{"formula": "NbNi2", "sg": "Immm", "xc": "PBEsol+DMFT", "largest lasting moment of a d shell in the paramagnet [μB]": 0.093, "largest instantaneous moment of a d shell [μB]": 1.748, "mass enhancement of the quasiparticles": 1.311}